DFT results

- AlCaInO4 (#11): rMS-RPBEl volume 12.6 Å³/atom
- Pb2SSnTe2 (#44): PBEsol (remark: doubtful: it relaxed to a cell whose proportions differ from the given one's by over 8%) volume 30.0 Å³/atom
- HfO2 (#61): r2SCAN static dielectric constant ε0 17.8 [experiment: HfO2 (phase not stated): static permittivity = 24]
- Cd2SSe4Zn3 (#160): PBEsol bulk modulus K 61 GPa
- O6SbYZn2 (#146): PBEsol bulk modulus K 144 GPa
- BGa2N2P (#44), uniaxially strained by +2% along [001], zero transverse strain: r2SCAN ΔE vs. the undeformed cell 4.408 meV atom⁻¹, axial stress under uniaxial loading (tensile positive) 6.201 GPa
- Al2SiTe (I-42d): PET-OMAD-S (machine-learned potential) bulk modulus K 54 GPa
- GaO4V (#82): PBEsol (remark: doubtful) harmonic mean of the directional hole effective masses 4.444 m_0, Poisson's ratio (Voigt–Reuss–Hill average) 0.153